First-principles data

[DFT-PBEsol] hexagonal Co6CaSb4 in P-6m2, no. 187, substitutional Pb on the Sb site (Pb_Sb) (9-fold site), site fraction 1/12 (remark: doubtful): net spin magnetization integrated over the cell = 2.804 Bohr magnetons, largest local spin magnetic moment μ_spin = 0.226 Bohr magnetons
[mBEEF] cubic PtMn3(111) surface in Pm-3m, no. 221, 4.1-Å-thick slab (remark: doubtful: it includes the strain energy of another functional's geometry): surface energy σ = 2.49 J/m²
[DFT-PBEsol] orthorhombic As2S5 in Fdd2, no. 43, substitutional Cl on the S site (Cl_S) (next to 2 As), site fraction 1/30: calculated largest eigenvalue gap in the neighborhood of the Fermi level = 0.880 eV, calculated HOMO-LUMO gap = 0.577 eV [expt.: undoped As2S5 (amorphous): optical gap 2.2 eV (optical absorption edge)]
[DFT-PBEsol] filled skutterudite Fe4EuSb12 (remark: not the ground state): largest local spin magnetic moment μ_spin = 6.762 Bohr magnetons
[mBEEF] Ti3Pd3SiGe2 in P-62m: average DOS within approximately ±0.4 eV of the Fermi level = 0.567 states/eV per atom, mixing energy relative to TiPdGe and TiPdSi in the P-62m structure = -8.59 meV per atom
[RS-DDH] monoclinic Al4SrO7 in C2/c, no. 15, substitutional Te on the Al site (Te_Al) (site 1 of 2), site fraction 1/8: calculated largest eigenvalue gap in the neighborhood of the Fermi level = 3.578 eV, calculated HOMO-LUMO gap = 3.578 eV, net spin magnetization integrated over the cell = 1 Bohr magnetons, largest local spin magnetic moment μ_spin = 0.518 Bohr magnetons [expt.: Al4SrO7 (C2/c): optical gap 5.11 eV (powder, doped with 15% Dy3+, combustion synthesis, UV absorption)]
[DFT-r2SCAN] rhombohedral FeMnBr4 in R-3m, no. 166: electron spin polarization in an energy window around E_F = -99.99 %, largest local spin magnetic moment μ_spin = 4.598 Bohr magnetons
[DFT-r2SCAN] ScPdIn5 in P4/mmm: average DOS within approximately ±0.4 eV of the Fermi level = 0.376 states/eV per atom
[PET-MAD-S 1.6 (machine-learned potential)] monoclinic Ge4Si in C2/m, no. 12, neutral antisite Si on the Ge sublattice (Si_Ge) (site 3 of 4), 30-atom simulation cell, Si-rich chemical potentials: defect formation energy = 0.00 eV
[DFT-r2SCAN] tetragonal ZnCdSi2As4 in I-4, no. 82: mean atomic volume = 22.7 Å³/atom
[GW (G₀W₀@r2SCAN)] monoclinic Ga2Sc5N7(100) surface in C2/m, no. 12, 9.8-Å-thick slab: calculated minimum direct band gap = 2.240 eV
[rev-vdW-DF2] monoclinic Sn2TaSSe5 in Cm, no. 8, neutral interstitial Li (Li_i), 27-atom host supercell, chemical potentials taken from the elemental phases (remark: doubtful: it includes the strain energy of another functional's geometry): defect formation energy = -1.78 eV
[DFT (LDA)] orthorhombic Al6CoRh2Ru3(001) surface in Immm, no. 71, 18.8-Å-thick slab (remark: doubtful: it includes the strain energy of another functional's geometry): surface energy σ = 2.57 J/m²
[DFT-r2SCAN] rhombohedral SnNiO3(10-11) surface in R-3, no. 148, 8.6-Å-thick slab: electron affinity = 5.31 eV
[DFT-PBEsol] In4GaAsSb4 in I-4m2, (100) surface, 9.0 Å film: surface energy σ = 0.46 J/m²
[DFT-HSE06] RuB, (11-20) film, ~7 Å thick, outermost Ru replaced by Fe: magnetization M = 0.38 μB per atom
[PET-MAD-S 1.6 (machine-learned potential)] cubic AgLaFr2Br6 in Fm-3m, no. 225, substitutional Cl on the Br site (Cl_Br), site fraction 1/18: substitution energy = -0.40 eV
[SCAN] rhombohedral Al3PtLa2 in R-3m, no. 166, substitutional Pb on the Al site (Pb_Al), site fraction 1/12: average DOS within approximately ±0.4 eV of the Fermi level = 0.544 states/eV per atom
[DFT-PBEsol] tetragonal PtLaBN(100) surface in P4/nmm, no. 129, 9.5-Å-thick slab (remark: doubtful): average DOS within approximately ±0.2 eV of the Fermi level = 0.434 states/eV per atom
[DFT-r2SCAN] orthorhombic Sc2Se(100) surface in Pnma, no. 62, 7.2-Å-thick slab: average nearest-neighbor distance = 2.709 Å, distance between the top and bottom atomic planes of the slab = 6.213 Å, minimum interatomic distance = 2.661 Å
[rVV10] monoclinic BS2 in P21/c, no. 14: ΔE_f = -0.51 eV/atom
[PBEsol+U] tetragonal UOS in P4/nmm, no. 129: magnetization M = 0.67 μB per atom
[DFT-r2SCAN] orthorhombic Al4OsFe in Pmc21, no. 26: average DOS within approximately ±0.4 eV of the Fermi level = 0.419 states/eV per atom, electron spin polarization in an energy window around E_F = 14.34 %, largest local spin magnetic moment μ_spin = 1.564 Bohr magnetons
[DFT-PBEsol] tetragonal La8Si5As in I-4, no. 82, neutral antisite As on the Si sublattice (As_Si) (site 1 of 2), 28-site supercell: average DOS within approximately ±0.4 eV of the Fermi level = 0.685 states/eV per atom